Calculated properties

compound & space group & method & remark & average volume per atom [Å3/atom] \\
\hline
Bi1 Ir2 O6 & P$\bar{3}$1m & HSE06 & not the ground state & 12.9 \\
Au2 Mg1 Sr1 Zn1 & C2 & PBEsol & - & 21.6 \\
Hf1 N5 Y4 & I4/m & r²SCAN & - & 13.9 \\
ordered FrZn$_{0.5}$Cd$_{0.5}$As & Amm2 & LC-ωPBE & - & 32.7 \\